Calculated properties

MnClF [Pmmn] by r2SCAN+rVV10 => volume 18.6 Å³ per atom
Li3Pt2Sc3Sn3 [Imm2] by r²SCAN => net moment 0.00 μB per atom
AgGaGeTe4 [I-4] by HSE06+D3 => volume 29.2 Å³ per atom
C15 GdIr2 by r²SCAN => density 16.62 g/cm³, energy above competing phases -168 meV/atom, cohesive energy 6.92 eV/atom, states at Fermi level 0.45 per eV per atom
Ba2F6Mo [Cmce] by r2SCAN+U (remark: the magnetic order is undecided) => largest atomic moment 2.22 μB, magnetisation 0.28 T, lead of parallel spins over the best other order 0.0 meV per magnetic atom
Br6ScTl3 [R-3] by r2SCAN+rVV10 => energy of formation -1.33 eV per atom
Cu2Mg2P4Sr3 [P-3m1] by DD-r2SCANH with spin-orbit coupling => calculated band gap 1.06 eV
F7Gd2Rb [C2/m] by PBE => volume 18.5 Å³ per atom